LDA predicts that LaY5Nb2O14 (C2/m) (remark: doubtful: the cell and its end members may not have kept one structure) has an energy of mixing from La3NbO7 and Y3NbO7 in the Cmcm structure of -18.06 meV/atom.